First-principles data

| Compound | Space group | System | Theory | Largest eigenvalue of the on-site force-constant matrix (all other atoms held fixed) [eV/Å²] | Second-largest eigenvalue of the single-atom Hessian (all other atoms frozen) [eV/Å²] | Minimum principal value of the onsite force-constant tensor Φ$_{ii}$ (all other atoms clamped) [eV/Å²] |
|---|---|---|---|---|---|---|
| diamond cubic Si | Fd-3m | B on Si's site next to In on Si's site, charge -1, C3v symmetry, atom: the defect's B, with 3 Si and 1 In as neighbours | DFT (r2SCAN) | 14.8 | 14.4 | 7.31 |